First-principles data

transition-state theory on r2SCAN+rVV10 gives the reaction N-H* + Si2H6 → N-SiH3* + SiH4 on a-Si₃N₄ surface bearing 4.3 NH₂ groups and 4.3 NH groups per nm² (lateral cell area 1.16 nm², under 10 Pa of gas) (remark: this method missed its lab check on sticking probabilities; a lower path may exist; its edge-sharing tetrahedra may be unusually reactive; one patch of a glass that a learned potential made; the slab has a lower form; with estimated vibrations) a log10 of net reaction events per site per second at 150 °C, disregarding competing reactions of -10.2, a log10 of net reaction events per site per second at 250 °C, disregarding competing reactions of -8.1, a log10 of net reaction events per site per second at 350 °C, disregarding competing reactions of -6.6 and a log10 of net reaction events per site per second at 450 °C, disregarding competing reactions of -5.5.

transition-state theory on r2SCAN+rVV10 predicts that the reaction PhCOOH → C7H5O2* + H* (by O-H scission, opening one of the surface's Si-O bonds; PhCOOH = benzoic acid) on SiOCH model surface of methylated a-SiO₂ (2.8 Si-CH₃/nm², 1.4 OH/nm²) (lateral cell area 1.45 nm², under 10 Pa of gas) (remark: this method missed its lab check on sticking probabilities; one patch of a glass that a learned potential made; the product can fall back, so it assumes a further step that takes 1 s; the slab may have a lower form; with estimated vibrations) has a log10 of net reaction events per site per second at 150 °C, disregarding competing reactions of -15.0, a log10 of net reaction events per site per second at 250 °C, disregarding competing reactions of -15.0, a log10 of net reaction events per site per second at 350 °C, disregarding competing reactions of -14.9 and a log10 of net reaction events per site per second at 450 °C, disregarding competing reactions of -14.8.

transition-state theory on r2SCAN+rVV10 gives the reaction AlMe2(OiPr) → AlMe(OiPr)* + Me* (AlMe2(OiPr) = isopropoxodimethylaluminium) at a full inhibitor layer of (dimethylamino)trimethylsilane (bound by SiMe3(NMe2) → SiC5H14N* + ½ H2; 1.9 per nm²), less one molecule per cell, on clean ruthenium (0001) surface (lateral cell area 1.57 nm², under 10 Pa of gas) (remark: not checked against measurements; an unconfirmed saddle; with estimated vibrations) a log10 of net reaction events per site per second at 150 °C, disregarding competing reactions of 4.4, a log10 of net reaction events per site per second at 250 °C, disregarding competing reactions of 4.3 and a log10 of net reaction events per site per second at 350 °C, disregarding competing reactions of 4.2.